{"formula": "aqueous-phase silicon–nitrogen bond hydrolysis assisted by H3PO4 in silicon nitride modeled as the Si(NHSiH3)3-NH2 cluster", "case": "explicit solvation by 3 further H2O, 1 mol dm⁻³ etchant, associative mechanism as an alternative to the lowest route found", "xc": "ωB97M-V/C-PCM//B3LYP-D4", "remark": "this method missed its lab check; ωB97M-V's Si-N barriers are far below those from measured etch rates", "Gibbs energy barrier at 25 °C (largest rise from the reactants or any minimum reached first) [kJ/mol]": 51.4}
{"formula": "H3PO4-mediated Si–O cleavage of SiF3-OGe(OH)3 in water (cluster model for the oxide of SiGe)", "case": "associative pathway, 3 additional explicit waters, etchant concentration 1 mol/L", "xc": "r2SCAN-D4/SMD//B3LYP-D4", "remark": "this method missed its lab check", "Gibbs energy barrier at 25 °C (largest rise from the reactants or any minimum reached first) [kJ/mol]": 38.7, "log10 of the Eyring rate per bond in s⁻¹ (25 °C, 1 mol/L of etchant)": 6.0}
{"formula": "SiH3-SiH3/HF2⁻ etch reaction (silicon cluster model, Si-Si bond breaking, aqueous)", "case": "microsolvated with 1 extra H2O, 1 mol·L⁻¹ etchant, associative (via adduct)", "xc": "ωB97M-V/C-PCM//B3LYP-D4", "remark": "this method missed its lab check; with so few waters the barrier may be far off", "Gibbs energy barrier at 25 °C (largest rise from the reactants or any minimum reached first) [kJ/mol]": 94.0, "log10 of the Eyring rate per bond in s⁻¹ (25 °C, 1 mol/L of etchant)": -3.7}
{"formula": "ClO⁻-mediated Ge–Ge bond oxidation of the Ge model cluster GeH(OH)2–GeH3 in water", "case": "explicit solvation by 3 extra waters, 1 molar etchant, oxidation in more than one elementary step", "xc": "ωB97M-V/C-PCM//B3LYP-D4", "remark": "this method missed its lab check; only the oxidant's O transfer was searched, and its Cl transfer may be much faster; ωB97M-V's barriers for Ge and SiGe are far above those from measured etch rates", "Gibbs energy barrier at 25 °C (largest rise from the reactants or any minimum reached first) [kJ/mol]": 74.1, "log10 of the Eyring rate per bond in s⁻¹ (25 °C, 1 mol/L of etchant)": -0.2}
{"formula": "Si–N bond cleavage in the silicon nitride cluster model Si(NH2)F2-NHSiH3 by HF with H3PO4 in aqueous solution", "case": "1 M pre-complexed etchant, +3 explicit H2O, associative route", "xc": "r2SCAN-D4/SMD//B3LYP-D4", "remark": "this method missed its lab check; probably overstates the barrier, as another protonated group would leave first; ωB97M-V's Si-N barriers are far below those from measured etch rates", "Gibbs energy barrier at 25 °C (largest rise from the reactants or any minimum reached first) [kJ/mol]": 81.3, "log10 of the Eyring rate per bond in s⁻¹ (25 °C, 1 mol/L of preassociated etchant)": -1.4}
{"formula": "the aqueous cleavage of the Si-O bond of SiF3-OSi(OH)3 (a cluster model of SiO2) by HF", "case": "no further explicit waters, etchant at 1 mol/L, associative path", "xc": "PBE0-D3(BJ)/SMD//B3LYP-D4", "remark": "this method missed its lab check", "Gibbs energy barrier at 25 °C (largest rise from the reactants or any minimum reached first) [kJ/mol]": 101.2, "log10 of the Eyring rate per bond in s⁻¹ (25 °C, 1 mol/L of etchant)": -4.9}
{"formula": "Si–O bond cleavage in SiF3-OHf(OH)3 (hafnium silicate cluster model) by H3PO4 in aqueous solution", "case": "associative pathway, 3 additional explicit waters, etchant concentration 1 mol/L", "xc": "PBE0-D3(BJ)/SMD//B3LYP-D4", "remark": "this method missed its lab check; the metal has fewer neighbors than in many solids, so may react far more easily than its film; the metal may hold too few waters; forms with a further bridge, which can be much lower, were left out", "Gibbs energy barrier at 25 °C (largest rise from the reactants or any minimum reached first) [kJ/mol]": 59.4, "log10 of the Eyring rate per bond in s⁻¹ (25 °C, 1 mol/L of etchant)": 2.4}
{"formula": "HCl-induced Zr–O bond scission in ZrF3-OSi(OH)3 (a cluster representing zirconium silicate) in water", "case": "3 extra explicit H2O, [preassociated etchant] = 1 M, via initial coordination of the entering group to the metal", "xc": "ωB97M-V/SMD//B3LYP-D4", "remark": "this method missed its lab check; the metal has fewer neighbors than in many solids, so may react far more easily than its film; the metal may hold too few waters; ωB97M-V's barriers on metals are below measured ones; forms with a further bridge, which can be much lower, were left out", "Gibbs energy barrier at 25 °C (largest rise from the reactants or any minimum reached first) [kJ/mol]": 39.1, "log10 of the Eyring rate per bond in s⁻¹ (25 °C, 1 mol/L of preassociated etchant)": 6.0}
{"formula": "Ge-O bond breaking by acid hydrolysis (H3O⁺, aqueous) in the Ge(OGeH3)(OH)2-OGeH3 cluster model of GeO2", "case": "explicit solvation by 3 further H2O, 1 mol dm⁻³ etchant, associative mechanism as an alternative to the lowest route found", "xc": "ωB97M-V/SMD//B3LYP-D4", "remark": "this method missed its lab check; probably too high, as the hydronium must stay beside the bond", "Gibbs energy barrier at 25 °C (largest rise from the reactants or any minimum reached first) [kJ/mol]": 49.9}
{"formula": "H3PO4-induced Si–C bond scission in Si(OSiH3)2(OH)–CH3 (low-k OSG cluster model) in water", "case": "3 additional explicit water molecules, 1 M etchant, direct pathway without adduct formation", "xc": "ωB97M-V/C-PCM//B3LYP-D4", "remark": "this method missed its lab check", "Gibbs energy barrier at 25 °C (largest rise from the reactants or any minimum reached first) [kJ/mol]": 194.3, "log10 of the Eyring rate per bond in s⁻¹ (25 °C, 1 mol/L of etchant)": -21.2}
{"formula": "Si–Si bond scission in SiH2(OH)-SiH3 (Si cluster model) by aqueous F⁻ in the presence of NH4⁺", "case": "1 M pre-complexed etchant, +3 explicit H2O, associative route", "xc": "LC-ωPBE-D3(BJ)/SMD//B3LYP-D4", "remark": "this method missed its lab check", "Gibbs energy barrier at 25 °C (largest rise from the reactants or any minimum reached first) [kJ/mol]": 75.8, "log10 of the Eyring rate per bond in s⁻¹ (25 °C, 1 mol/L of preassociated etchant)": -0.5}
{"formula": "the aqueous cleavage of the Si-N bond of Si(NH2)2(OH)-NH2 (a cluster model of silicon nitride) by F⁻ with NH4⁺", "case": "3 further explicit waters, etchant at 1 mol/L, its parts already together, associative path", "xc": "PBE0-D3(BJ)/SMD//B3LYP-D4", "remark": "this method missed its lab check; ωB97M-V's Si-N barriers are far below those from measured etch rates", "Gibbs energy barrier at 25 °C (largest rise from the reactants or any minimum reached first) [kJ/mol]": 36.6, "log10 of the Eyring rate per bond in s⁻¹ (25 °C, 1 mol/L of preassociated etchant)": 6.4}
{"formula": "the aqueous cleavage of the Si-N bond of Si(CH3)(OH)2-NHSiH3 (a cluster model of SiCN) by H2F3⁻", "case": "3 further explicit waters, etchant at 1 mol/L, associative path", "xc": "ωB97M-V/SMD//B3LYP-D4", "remark": "this method missed its lab check; ωB97M-V's Si-N barriers are far below those from measured etch rates", "Gibbs energy barrier at 25 °C (largest rise from the reactants or any minimum reached first) [kJ/mol]": 51.9, "log10 of the Eyring rate per bond in s⁻¹ (25 °C, 1 mol/L of etchant)": 3.7, "log10 of the second-order Eyring rate constant per bond in L mol⁻¹ s⁻¹ (25 °C, dilute limit)": 3.7}
{"formula": "Sc–O bond cleavage in ScCl2(H2O)-OSc(OH)2(H2O) (a cluster model of Sc2O3) by HF2⁻ in aqueous solution", "case": "3 addl. explicit H2O, 1 M etchant, alt. path (not lowest found), ligand association at the metal first", "xc": "ωB97M-V/C-PCM//B3LYP-D4", "remark": "this method missed its lab check; the metal has fewer neighbors than in many solids, so may react far more easily than its film; the metal may hold too few waters; ωB97M-V's barriers on metals are below measured ones; forms with a further bridge, which can be much lower, were left out", "Gibbs energy barrier at 25 °C (largest rise from the reactants or any minimum reached first) [kJ/mol]": 63.6}
{"formula": "aqueous-phase Si–N bond breaking by H3PO4 in silicon nitride modeled by the SiF3-NHSiH3 cluster", "case": "associative pathway, 4 additional explicit waters, etchant concentration 1 mol/L", "xc": "LC-ωPBE-D3(BJ)/SMD//B3LYP-D4", "remark": "this method missed its lab check; another path, with a much lower barrier, may be taken instead; ωB97M-V's Si-N barriers are far below those from measured etch rates", "Gibbs energy barrier at 25 °C (largest rise from the reactants or any minimum reached first) [kJ/mol]": 50.1, "log10 of the Eyring rate per bond in s⁻¹ (25 °C, 1 mol/L of etchant)": 4.0}
{"formula": "H3PO4-induced Si–O bond scission in Si(CH3)(OH)2–OSiH3 (low-k OSG cluster model) in water", "case": "associative pathway, 6 additional explicit waters, etchant concentration 1 mol/L", "xc": "LC-ωPBE-D3(BJ)/SMD//B3LYP-D4", "remark": "this method missed its lab check", "Gibbs energy barrier at 25 °C (largest rise from the reactants or any minimum reached first) [kJ/mol]": 70.7, "log10 of the Eyring rate per bond in s⁻¹ (25 °C, 1 mol/L of etchant)": 0.4}
{"formula": "aqueous cleavage of the In-N bond of In(NH2)2(NH3)-NHIn(NH2)2(NH3) (a cluster model of InN) by H2O2 (keeping its O-O bond)", "case": "extra explicit waters: 3, etchant: 1 M, path: new group binds to the metal first", "xc": "ωB97M-V/SMD//B3LYP-D4", "remark": "this method missed its lab check; the metal has fewer neighbors than in many solids, so may react far more easily than its film; the metal may hold too few waters; ωB97M-V's barriers on metals are below measured ones; forms with a further bridge, which can be much lower, were left out", "Gibbs energy barrier at 25 °C (largest rise from the reactants or any minimum reached first) [kJ/mol]": 45.4, "log10 of the Eyring rate per bond in s⁻¹ (25 °C, 1 mol/L of etchant)": 4.8}
{"formula": "reaction in water of the H2F3⁻ anion with the silicon nitride model compound Si(NHSiH3)2(NH2)-NH2 to break the Si–N bond", "case": "associative pathway, 3 additional explicit waters, etchant concentration 1 mol/L", "xc": "r2SCAN-D4/SMD//B3LYP-D4", "remark": "this method missed its lab check; another path, with a much lower barrier, may be taken instead; a deeper minimum may come first, from which it would be higher; ωB97M-V's Si-N barriers are far below those from measured etch rates", "Gibbs energy barrier at 25 °C (largest rise from the reactants or any minimum reached first) [kJ/mol]": 24.6, "log10 of the Eyring rate per bond in s⁻¹ (25 °C, 1 mol/L of etchant)": 8.5}
{"formula": "wet-chemical oxidation of the Si-Ge bond in SiGe (SiH2(OH)-GeH3 cluster) by F⁻-containing aqueous H2O2", "case": "3 extra waters included explicitly, relative to the preassociated etchant at 1 M, multistep oxidation path", "xc": "LC-ωPBE-D3(BJ)/SMD//B3LYP-D4", "remark": "this method missed its lab check; ωB97M-V's barriers for Ge and SiGe are far above those from measured etch rates", "Gibbs energy barrier at 25 °C (largest rise from the reactants or any minimum reached first) [kJ/mol]": 91.8, "log10 of the Eyring rate per bond in s⁻¹ (25 °C, 1 mol/L of preassociated etchant)": -3.3}
{"formula": "W-O bond cleavage in WO2(OH)-OWO2OH by (COOH)2(aq), with WO2(OH)-OWO2OH as a model cluster for WO3", "case": "3 addl. explicit H2O, 1 M etchant, alt. path (not lowest found), ligand association at the metal first", "xc": "ωB97M-V/C-PCM//B3LYP-D4", "remark": "this method missed its lab check; rough, as a constrained structure stands in for a saddle; the metal has fewer neighbors than in many solids, so may react far more easily than its film; the metal may hold too few waters; ωB97M-V's barriers on metals are below measured ones; forms with a further bridge, which can be much lower, were left out", "Gibbs energy barrier at 25 °C (largest rise from the reactants or any minimum reached first) [kJ/mol]": 56.7}
{"formula": "wet-chemical Ge-H bond oxidation by aqueous H2O2 in a Ge(SiH3)(OH)2-H cluster representing SiGe", "case": "concerted oxidation pathway, an alternative to the lowest one located, 3 additional explicit waters, etchant concentration 1 mol/L", "xc": "LC-ωPBE-D3(BJ)/SMD//B3LYP-D4", "remark": "this method missed its lab check; ωB97M-V's barriers for Ge and SiGe are far above those from measured etch rates", "Gibbs energy barrier at 25 °C (largest rise from the reactants or any minimum reached first) [kJ/mol]": 188.4}
{"formula": "aqueous-phase reaction of Si(OH)3-OH with water that breaks the Si–O bond", "case": "no added explicit water, 1 mol L⁻¹ etchant, alternative associative mechanism to the lowest-lying path found", "xc": "r2SCAN-D4/SMD//B3LYP-D4", "remark": "this method missed its lab check", "Gibbs energy barrier at 25 °C (largest rise from the reactants or any minimum reached first) [kJ/mol]": 131.9}
{"formula": "splitting of the silicon–chlorine bond of Si(SiH3)3–Cl (a cluster mimicking silicon etched with a halogen) by OH⁻ in water", "case": "3 additional explicit water molecules, 1 M etchant, direct pathway without adduct formation", "xc": "ωB97M-V/C-PCM//B3LYP-D4", "remark": "this method missed its lab check", "Gibbs energy barrier at 25 °C (largest rise from the reactants or any minimum reached first) [kJ/mol]": 34.3, "log10 of the Eyring rate per bond in s⁻¹ (25 °C, 1 mol/L of etchant)": 6.8}
{"formula": "borosilicate glass B-O scission by H3PO4 (aqueous, cluster model B(OH)2-OSi(OH)3)", "case": "associative pathway, 6 additional explicit waters, etchant concentration 1 mol/L", "xc": "ωB97M-V/SMD//B3LYP-D4", "remark": "this method missed its lab check", "Gibbs energy barrier at 25 °C (largest rise from the reactants or any minimum reached first) [kJ/mol]": 54.2, "log10 of the Eyring rate per bond in s⁻¹ (25 °C, 1 mol/L of etchant)": 3.3, "log10 of the second-order Eyring rate constant per bond in L mol⁻¹ s⁻¹ (25 °C, dilute limit)": 3.3}